First-principles data

## ZnCdSe2 [Pmn21]
r2SCAN meta-GGA results
onset of strong absorption (10 per μm): 2.927 eV
refractive index at 193 nm: 2.239
extinction coefficient at 193 nm: 1.681

## Fe5Co7 [P3m1], point defect Mn_Co (site 7 of 7), 14.3% Mn-doped
HSE06 hybrid DFT results
remark: doubtful: the cells may be in different spin or electronic states, so their differences needn't come from the stated change
density of states within about 0.4 eV of the Fermi level: 0.477 states/eV per atom
spin polarisation near the Fermi level: -54.77 %

## TaWCN [P-6m2], (11-20)-oriented surface, 5.8 Å thick
HISS results
work function: 4.74 eV

## Mg2Au3Ag4 [C2/m], (001) surface, 8.1 Å film
HLE17 results
density of states within about 0.2 eV of the Fermi level: 0.325 states/eV per atom

## Sn2Si3 [I-4m2], point defect Ge_Sn (site 2 of 3), 1 in every 12 substituted
r2SCAN meta-GGA results
substitution energy: -0.22 eV

## MoAl [Fd-3m], (001) surface, 7.7 Å film
r2SCAN meta-GGA results
surface energy: 2.53 J/m²

## Ti4SiN2 [Cmcm]
HSE06 hybrid DFT results
density of states within about 0.4 eV of the Fermi level: 0.382 states/eV per atom

## TaNb3Se8 [P-3m1]
r2SCAN+D3(BJ) results
density of states within about 0.4 eV of the Fermi level: 0.528 states/eV per atom
energy of mixing from TaSe2 and NbSe2 in the P-3m1 structure: -1.826 meV/atom

## SrAg2GeSi [I4mm], (100)-oriented surface, 8.7 Å thick
DFT (PBEsol) results
surface energy: 1.05 J/m²

## HgGa4Sb4Te [R3m], point defect Bi_Sb (site 3 of 4), 1 in every 16 substituted
r2SCAN meta-GGA results
substitution energy: 0.45 eV

## CsAgF3 [I4/mcm]
DFT-LDA results
theoretical band gap: 0.00 eV

## Ti3Ru [Cmcm], (010)-oriented surface, 17.7 Å thick
r2SCAN meta-GGA results
work function: 4.14 eV